compound  symmetry  case  method  remark  result
α-cristobalite SiO₂(101) slab with 4.9 single Si–OH groups per square nanometer of surface  -  reaction Zr-O-H* + LaCp3 → Zr-O-La(C5H5)2* + CpH (next cycle's ligand exchange; following O-H* + ZrCl4 → O-ZrCl3* + HCl and then O-ZrCl3* + H2O → O-ZrCl2(OH)* + HCl and then O-ZrCl2(OH)* + H2O → O-ZrCl(OH)2* + HCl and then O-ZrCl(OH)2* + H2O → O-Zr(OH)3* + HCl; the grafted Zr is bonded to one O and one OH of the surface), 1.63 nm² supercell  rev-vdW-DF2//r²SCAN+rVV10  r2SCAN+rVV10 missed its lab check on barriers  activation energy from the adsorbed state 0.56 eV; energy of the transition state with respect to the infinitely separated reactants -0.76 eV; ΔE‡_rev (adsorbed products → TS) 0.56 eV; largest energy rise from any state to any later state along the reaction coordinate, including product desorption 0.79 eV
fragmentation of surface-bound CH₃NC(CH₂)NCH₃ into CH₃NCNCH₃ and CH₂ adsorbates on Si-terminated CoSi₂(111) after preadsorption of 5.4 × 10¹⁴ Cl atoms/cm²  -  surface cell area 1.12 nm²  optB88-vdW//rev-vdW-DF2  the same calculation in rev-vdW-DF2 missed its lab check on clean surfaces' barriers; the surface itself rearranges; the layer rearranges into a lower form than its reference; the layer has a lower arrangement that the search missed; counts from the reactant's rearranged layer; the barrier may be too low, as DFT didn't follow the whole path  Ea from the adsorbed reactant 1.02 eV; reverse activation energy relative to the separately adsorbed products 1.05 eV
Hf(N(CH3)2)3Cp adsorbed on Hf/N-terminated HfN(100)  -  -  r²SCAN+rVV10//rev-vdW-DF2  the same calculation in rev-vdW-DF2 missed its lab check on binding energies; some starts fell apart, so it may be short-lived  harmonic free energy of adsorption at 10 Pa and 200 °C -1.13 eV; harmonic free energy of adsorption at 10 Pa and 300 °C -0.75 eV; harmonic free energy of adsorption at 10 Pa and 400 °C -0.37 eV
interstitial Ca in amorphous Si₂N₂O  -  charge state 0, averaged over cells  HSE06 on r²SCAN geometries  not checked against measurements; a learned potential made the glass; the guest binds to a flaw of the glass in some cells; a lower path may be missing; the glass settles at the lowest site, which raises the barrier  activation barrier for moving 10 Å from the ground-state site 3.60 eV
Re  P6₃/mmc, no. 194  freestanding NW (wire axis ∥ [2-1-10], D = 0.45 nm), 3 atoms per unit cell  DFT (r2SCAN)  not checked against measurements; magnetic here, unlike the bulk, perhaps spuriously  energy ΔE above the bulk crystalline phase (T = 0 K) 3.111 eV atom⁻¹; energy relative to bulk, normalised to the nominal surface area (T = 0 K) 3.83 J/m²
NbSi₂  P6₂22, no. 180  neutral Nb vacancy, element-rich limits at μi = μi(pure element) or where a vacancy formation energy reaches zero, other compounds neglected  DFT (r2SCAN)  not checked against measurements  E_f (Nb-rich) 3.97 eV; E_f (Si-rich) 2.36 eV
Nb₄N₃  I4/mmm, no. 139  interstitial Pd diffusion  DFT (r2SCAN)  -  QTAIM (Bader) net atomic charge of Pd at the saddle point -1.17 e; m_Pd at the TS 0 μB; defect relaxation volume in the saddle-point configuration 22.4 Å3; closest Pd-Nb contact in the saddle-point configuration 2.38 Å; closest Pd-N contact in the saddle-point configuration 3.03 Å
*CH₃CH(CH₃)OH → *CH₃C(CH₃)OH + *H on Rh(111) predosed with chlorine to 6.0 atoms nm⁻²  -  surface cell area 1.01 nm²  harmonic transition-state theory on optB88-vdW//rev-vdW-DF2  the same calculation in rev-vdW-DF2 missed its lab check on clean surfaces' barriers; the barrier may be too high, as the path starts above the reactants' lowest state; the barrier may be too low, as DFT didn't follow the whole path; may be too fast, as any rise to the separated fragments isn't counted  log10 of the forward rate constant in s⁻¹ at 200 °C 3.0; log10 of the forward rate constant in s⁻¹ at 300 °C 4.6; log10 of the forward rate constant in s⁻¹ at 400 °C 5.8